Calculated properties

[rev-vdW-DF2//r2SCAN+rVV10] bare TiN(100), reaction [C3H7O]* + MoO2Cl2 → Cl* + [C3H7O]MoO2Cl at a full inhibitor layer of isopropanol (bound by iPrOH → C3H7O* + ½ H2; 5.0 per nm²), 1.78 nm² cell (remark: not checked against measurements): reaction energy between isolated reactants and isolated products = 0.09 eV
[ωB97M-V//r2SCAN+rVV10] Si(100)-2×1:H, with a single H on every dimer atom, reaction Hf(OiPr)4 → HfC12H28O4(H)* (in which the surface's Si-H bond parts, with what it took from the surface in brackets; Hf(OiPr)4 = tetraisopropoxohafnium), 2.36 nm² periodic slab model (remark: not checked against measurements; other bonds change too): reaction energy with the products still adsorbed, referenced to the separated reactants = -0.70 eV